First-principles data

Y₆Bi₃TeSe₂ (C2/m), (010) slab, 12.8 Å thick film; r2SCAN meta-GGA; calculated Eg 0.00 eV
chalcopyrite CdGeAs2 (I-42d), Cu substituting for Ge, 1 in 8; MS1 (remark: doubtful: it includes the strain energy of another functional's geometry); substitution energy 1.55 eV
Sr₂CuNi₃Sb₄ (C222), Pt_{Ni} center (5-fold site), 1 of 9 replaced; MS1; N(E) within ~0.4 eV of EF 0.459 states/eV per atom
epsilon-titanium(II) oxide, La_{Ti} center (6-fold site), 1 of 18 replaced; r2SCAN meta-GGA (remark: doubtful: it includes the strain energy of another functional's geometry); substitution energy 2.40 eV
fluorite-type vanadium dihydride; r2SCAN meta-GGA; cell parameter a 4.187 Å; vs experiment: a = 4.271 Å (fcc)
RbZnI3 (C2/m); SevenNet-0+D3(BJ) (machine-learned potential); heat of formation -1.26 eV/atom
AuAl (P4/nmm), (001) slab, 5.3 Å thick film; DFT (PBEsol); surface energy σ 0.97 J/m^2
BaMgAu₂Al₂ (P3̄m1), (112̄0) slab, 9.0 Å thick film; r2SCAN meta-GGA; mean NN distance 2.763 Å; height difference between the highest and lowest nuclei in the film 7.056 Å; separation of the closest pair of atoms 2.489 Å
AuAsTe (Pca2₁); r²SCAN+D3(BJ); heat of formation -0.03 eV/atom
Ba5SSe4 (Immm), (100) surface, 9.2 Å film; DFT-LDA; calculated Eg 1.82 eV
TiNb₇ (I4/mmm), (100) slab, 6.9 Å thick film; AM05; electron work function 4.17 eV
NaPSe₃ (C2/m), (110) slab, 12.0 Å thick film; HSE06 hybrid DFT; IP 6.16 eV
CaScSe₂ (R3̄m), (101̄0) slab, 5.7 Å thick film; HSE06 hybrid DFT; calculated Eg 0.00 eV
BeGeN₂, (110) slab, about 7 Å thick, orientation given in the ordered crystal's axes, with calcium in place of the outermost beryllium; r2SCAN meta-GGA; electron affinity χ 1.57 eV
Mg2CuNiGe2 (Ibam), (010) surface, 6.2 Å film; DFT (PBEsol); electron work function 3.69 eV
W₃Mo₂S₁₀ (Cm), two-dimensional structure, layer number N = 1; r²SCAN+D3(BJ); energy of cleavage 0.45 J/m^2